Calculated properties

theta-Al2O3 in C2/m, vacancy of Al next to a vacancy of O, charge -2, spin 1/2, on the Al site with 4 O at a mean 1.77 Å and the O site with 3 Al at a mean 1.83 Å, about Cs symmetry, nucleus: Al with 5 O at 1.85 to 1.99 Å, with the most spin, mean of 2 alike by r2SCAN on HSE06 geometries (remark: the isotropic part lacks core polarization) => ²⁷Al isotropic hyperfine coupling constant 322 MHz, b(²⁷Al) = (A∥ − A_iso)/2 18.9 MHz